Simulation summary

Task: estimate the LAK on r2SCAN geometries result for an O atom (bonded to 3 In; 2.99 Å from the defect) at an O vacancy holding one H (charge -1; as H on metal; the missing O was bonded to 2 In and 1 Ga; nearest metals In at 1.9 Å, In at 2.0 Å, Ga at 2.8 Å, In at 3.4 Å and In at 3.4 Å) in amorphous In-Ga oxide (In:Ga = 2:1) (remark: such values missed their lab check; a learned potential made the glass; it may ionize in a larger cell; metals trap two of the electrons, and in HSE06 such forms are almost never as stable as charge +1; includes a lasting rearrangement of the glass).
Answer: quadrupole coupling C_Q of ¹⁷O 2.02 MHz

Task: estimate the r2SCAN with semicore states result for an O atom (bonded to 4 Zn at 1.99 to 2.17 Å) in a-InZnO (In:Zn = 1:3) (defect-free, melt-quenched sample 5) (remark: such values missed their lab check; a learned potential made the glass).
Answer: quadrupole coupling C_Q of ¹⁷O -2.75 MHz

Task: estimate the LAK on r2SCAN geometries result for an O atom (bonded to 2 In, 1 Ga and 1 Zn; to 3 In and 1 Zn without the defect; 3.80 Å from the defect) at an O vacancy with one H 3.5 Å away (charge -1; as H on metal; the missing O was bonded to 3 In and 1 Zn; the metals nearest to the vacant site are Zn at 1.5 Å, Zn at 1.7 Å, Zn at 1.8 Å, Zn at 2.4 Å and Zn at 3.2 Å) in amorphous InGaZnO4 (a-InGaZnO4) (remark: such values missed their lab check; a learned potential made the glass; metals trap two of the electrons, and in HSE06 such forms are almost never as stable as charge +1; includes a lasting rearrangement of the glass).
Answer: quadrupole coupling C_Q of ¹⁷O 2.23 MHz

Q: What does LAK on r2SCAN geometries give for an O atom (bonded to 4 Zn; to 5 Zn without the defect; 3.63 Å from the defect) at interstitial H (charge -1; as a hydroxyl; nearest metals Zn at 2.3 Å, Zn at 2.3 Å, Ga at 2.4 Å, Zn at 2.4 Å and Zn at 2.6 Å) in amorphous Ga-Zn oxide (Ga:Zn = 1:5) (remark: such values missed their lab check; a learned potential made the glass; it may ionize in a larger cell; metals trap two of the electrons, and in HSE06 such forms are almost never as stable as charge +1)?
A: The quadrupole coupling C_Q of ¹⁷O is -2.41 MHz.

Task: estimate the HSE06 on r2SCAN geometries result for an O atom (bonded to 3 In and 1 Zn; to 3 In without the defect; 3.82 Å from the defect) at interstitial H (charge +1; as a hydroxyl; nearest metals Zn at 2.4 Å, In at 2.6 Å, Zn at 2.8 Å, Ga at 3.2 Å and Ga at 3.4 Å) in amorphous In-Ga-Zn oxide (In:Ga:Zn = 3:2:1) (remark: such values missed their lab check; a learned potential made the glass).
Answer: quadrupole coupling C_Q of ¹⁷O -3.55 MHz

Q: What does DFT (r2SCAN) give for an O atom (bonded to 3 In and 1 Ga; 3.15 Å from the defect) at an O vacancy (charge +2; the missing O was bonded to 2 In and 1 Ga; nearest metals In at 2.5 Å, Ga at 2.6 Å, In at 2.6 Å, In at 3.2 Å and In at 3.5 Å) in a-InGaZnO (In:Ga:Zn = 4:1:1) (remark: such values missed their lab check; a learned potential made the glass; the sign means little, as η is near 1)?
A: The quadrupole coupling C_Q of ¹⁷O is -2.41 MHz and the field-gradient asymmetry η is 1.

Q: What does HSE06 on r2SCAN geometries give for an O atom (bonded to 1 In, 1 Ga and 1 Zn; 2.78 Å from the defect) at an O vacancy with one H 2.0 Å away (charge -1; as H on metal; the missing O was bonded to 1 In and 2 Ga; the metals nearest to the vacant site are In at 1.5 Å, Ga at 2.0 Å, Ga at 2.6 Å, Zn at 3.3 Å and Ga at 3.4 Å) in a-InGaZnO (In:Ga:Zn = 2:3:1) (remark: such values missed their lab check; a learned potential made the glass; it may ionize in a larger cell; metals trap two of the electrons, and in HSE06 such forms are almost never as stable as charge +1)?
A: The quadrupole coupling C_Q of ¹⁷O is 5.93 MHz.

Task: estimate the LAK on r2SCAN geometries result for an O atom (bonded to 1 In and 2 Ga at 1.83 to 2.18 Å) in a-InGaZnO (In:Ga:Zn = 1:4:1) (defect-free, melt-quenched sample 6) (remark: such values missed their lab check; a learned potential made the glass).
Answer: quadrupole coupling C_Q of ¹⁷O -4.62 MHz

Q: What does DFT (r2SCAN) give for an O atom (bonded to 1 In, 1 Ga and 2 Zn; 3.15 Å from the defect) at an O vacancy holding one H (charge -1; as H on metal; the missing O was bonded to 2 In and 1 Ga; nearest metals In at 1.9 Å, Ga at 1.9 Å, In at 2.4 Å, Zn at 2.6 Å and Zn at 3.3 Å) in a-InGaZnO (In:Ga:Zn = 2:1:3) (remark: such values missed their lab check; a learned potential made the glass; it may ionize in a larger cell; metals trap two of the electrons, and in HSE06 such forms are almost never as stable as charge +1)?
A: The quadrupole coupling C_Q of ¹⁷O is -2.87 MHz and the field-gradient asymmetry η is 0.68.

Task: estimate the HSE06 on r2SCAN geometries result for an O atom (bonded to 1 In and 2 Ga; 3.24 Å from the defect) at interstitial H (charge -1; as a hydroxyl; nearest metals Ga at 2.4 Å, Ga at 2.5 Å, In at 2.6 Å, Ga at 3.0 Å and Ga at 3.1 Å) in a-InGaO (In:Ga = 1:5) (remark: such values missed their lab check; a learned potential made the glass; metals trap two of the electrons, and in HSE06 such forms are almost never as stable as charge +1).
Answer: quadrupole coupling C_Q of ¹⁷O 5.56 MHz

Q: What does DFT (r2SCAN) give for an O atom (bonded to 2 In and 2 Zn; 3.16 Å from the defect) at an O vacancy holding one H (charge +1; as H on metal; the missing O was bonded to 3 In and 1 Zn; nearest metals Zn at 2.0 Å, In at 2.1 Å, In at 2.2 Å, In at 2.8 Å and In at 3.5 Å) in amorphous In-Zn oxide (In:Zn = 2:1) (remark: such values missed their lab check; a learned potential made the glass; the sign means little, as η is near 1)?
A: The quadrupole coupling C_Q of ¹⁷O is -1.66 MHz and the field-gradient asymmetry η is 0.96.

Q: What does DFT (r2SCAN) give for an O atom (bonded to 1 Ga and 3 Zn; 2.63 Å from the defect) at an O vacancy (charge 0; the missing O was bonded to 1 Ga and 3 Zn; nearest metals Zn at 1.6 Å, Zn at 1.7 Å, Ga at 1.8 Å, Zn at 2.3 Å and Zn at 3.5 Å) in a-GaZnO (Ga:Zn = 1:2) (remark: such values missed their lab check; a learned potential made the glass)?
A: The quadrupole coupling C_Q of ¹⁷O is 1.77 MHz and the field-gradient asymmetry η is 0.75.

Q: What does HSE06 on r2SCAN geometries give for an O atom (bonded to 1 In and 2 Ga; 3.88 Å from the defect) at an O vacancy holding two H (charge 0; as two H on metals; the missing O was bonded to 1 In, 1 Ga and 1 Zn; nearest metals Zn at 1.8 Å, Ga at 2.1 Å, In at 2.6 Å, Ga at 3.1 Å and Ga at 3.2 Å) in a-InGaZnO (In:Ga:Zn = 1:2:1) (remark: such values missed their lab check; a learned potential made the glass)?
A: The quadrupole coupling C_Q of ¹⁷O is 5.52 MHz.

Q: What does r2SCAN with semicore states give for an O atom (bonded to 2 In and 2 Ga at 1.90 to 2.20 Å) in a-InGaO (In:Ga = 1:1) (defect-free, melt-quenched sample 6) (remark: such values missed their lab check; a learned potential made the glass; the sign means little, as η is near 1)?
A: The quadrupole coupling C_Q of ¹⁷O is 1.56 MHz.

Q: What does DFT (r2SCAN) give for an O atom (bonded to 3 Ga; 2.76 Å from the defect) at interstitial H (charge +1; as a hydroxyl; nearest metals Ga at 2.4 Å, Ga at 2.4 Å, Ga at 2.5 Å, Ga at 2.5 Å and Ga at 2.6 Å) in amorphous Ga2O3 (a-Ga2O3) (remark: such values missed their lab check; a learned potential made the glass)?
A: The quadrupole coupling C_Q of ¹⁷O is 4.55 MHz and the field-gradient asymmetry η is 0.48.

Task: estimate the r2SCAN with semicore states result for an O atom (bonded to 1 In and 3 Ga at 1.90 to 2.26 Å) in a-InGaO (In:Ga = 1:2) (defect-free, melt-quenched sample 6) (remark: such values missed their lab check; a learned potential made the glass; the sign means little, as η is near 1).
Answer: quadrupole coupling C_Q of ¹⁷O 1.58 MHz

Q: What does r2SCAN with semicore states give for an O atom (bonded to 2 In, 1 Ga and 1 Zn at 1.90 to 2.28 Å) in a-InGaZnO (In:Ga:Zn = 3:1:1) (defect-free, melt-quenched sample 6) (remark: such values missed their lab check; a learned potential made the glass; the sign means little, as η is near 1)?
A: The quadrupole coupling C_Q of ¹⁷O is 1.94 MHz.

Task: estimate the LAK on r2SCAN geometries result for an O atom (bonded to 3 Ga; 3.83 Å from the defect) at interstitial H (charge +1; as a hydroxyl; nearest metals Ga at 2.4 Å, Zn at 2.6 Å, Ga at 2.6 Å, Zn at 3.1 Å and Ga at 3.1 Å) in a-GaZnO (Ga:Zn = 5:1) (remark: such values missed their lab check; a learned potential made the glass; includes a lasting rearrangement of the glass).
Answer: quadrupole coupling C_Q of ¹⁷O 5.58 MHz

Task: estimate the LAK on r2SCAN geometries result for an O atom (bonded to 1 In, 1 Ga and 1 Zn; 3.21 Å from the defect) at an O vacancy holding one H (charge +1; as H on metal; the missing O was bonded to 1 Ga and 2 Zn; nearest metals Zn at 1.8 Å, Ga at 1.8 Å, Ga at 2.8 Å, Zn at 2.9 Å and Zn at 3.4 Å) in amorphous In-Ga-Zn oxide (In:Ga:Zn = 1:3:6) (remark: such values missed their lab check; a learned potential made the glass).
Answer: quadrupole coupling C_Q of ¹⁷O 4.55 MHz

Q: What does DFT (r2SCAN) give for an O atom (bonded to 2 Ga and 1 Zn; 2.52 Å from the defect) at an O vacancy (charge +2; the missing O was bonded to 2 In and 1 Zn; nearest metals In at 2.2 Å, In at 2.3 Å, Zn at 2.5 Å, Zn at 2.9 Å and Ga at 3.5 Å) in a-InGaZnO (In:Ga:Zn = 2:1:2) (remark: such values missed their lab check; a learned potential made the glass)?
A: The quadrupole coupling C_Q of ¹⁷O is 5.31 MHz and the field-gradient asymmetry η is 0.45.

Q: What does LAK on r2SCAN geometries give for an O atom (bonded to 2 Ga and 1 Zn; 2.41 Å from the defect) at interstitial H (charge +1; as a hydroxyl; nearest metals Ga at 2.3 Å, Ga at 2.5 Å, Ga at 2.5 Å, Ga at 2.7 Å and Zn at 2.8 Å) in a-GaZnO (Ga:Zn = 2:1) (remark: such values missed their lab check; a learned potential made the glass; includes a lasting rearrangement of the glass)?
A: The quadrupole coupling C_Q of ¹⁷O is 5.03 MHz.

Task: estimate the HSE06 on r2SCAN geometries result for an O atom (neighbours Zn at 1.91 Å (which has 4 O), In at 2.08 Å (5 O), Zn at 2.21 Å (4 O), In at 2.25 Å (6 O); 2.56 Å from the defect) at an O vacancy holding one H (charge -1; as H on metal; the missing O was bonded to 3 In and 1 Zn; nearest metals In at 1.6 Å, In at 2.0 Å, Zn at 2.1 Å, In at 2.7 Å and In at 3.4 Å) in a-InGaZnO (In:Ga:Zn = 5:1:3) (remark: such values missed their lab check; a learned potential made the glass; it may ionize in a larger cell; metals trap two of the electrons, and in HSE06 such forms are almost never as stable as charge +1; the sign means little, as η is near 1).
Answer: quadrupole coupling C_Q of ¹⁷O -4.81 MHz and field-gradient asymmetry η 0.98

Q: What does LAK on r2SCAN geometries give for an O atom (bonded to 2 In and 2 Zn at 1.92 to 2.31 Å) in a-InGaZnO (In:Ga:Zn = 5:1:6) (defect-free, melt-quenched sample 7) (remark: such values missed their lab check; a learned potential made the glass)?
A: The quadrupole coupling C_Q of ¹⁷O is 2.50 MHz.

Task: estimate the LAK on r2SCAN geometries result for an O atom (bonded to 3 In at 2.02 to 2.07 Å) in a-InZnO (In:Zn = 5:1) (defect-free, melt-quenched sample 3) (remark: such values missed their lab check; a learned potential made the glass).
Answer: quadrupole coupling C_Q of ¹⁷O 4.32 MHz

Q: What does LAK on r2SCAN geometries give for an O atom (bonded to 3 In and 1 Ga; 2.62 Å from the defect) at an O vacancy holding two H (charge +2; as one H on metal and a hydroxyl; the missing O was bonded to 3 In and 1 Ga; nearest metals In at 2.1 Å, Ga at 2.2 Å, In at 2.2 Å, In at 2.5 Å and In at 3.4 Å) in a-InGaO (In:Ga = 3:1) (remark: such values missed their lab check; a learned potential made the glass)?
A: The quadrupole coupling C_Q of ¹⁷O is -2.28 MHz.